Calculated properties

r²SCAN+rVV10 run on hydroxylated monoclinic ZrO2(-111), with 4.5 bridging OH per nm², reaction MoCl5 → MoCl4* + Cl* at a full inhibitor layer of acetylacetone (enol) (bound by Hacac + OH* → C5H7O2* + H2O; 3.0 per nm²), less one molecule per cell,, 1.33 nm² cell (remark: an unconfirmed saddle; the reference layer relaxed to a lower form) finished: q_Bader of the reacting Zr atom at the transition state = 2.67 e, q_Bader of the reacting O atom at the transition state = -0.92 e, q_Bader of the reacting Mo atom at the transition state = 2.21 e, q_Bader of the reacting Cl atom at the transition state = -0.71 e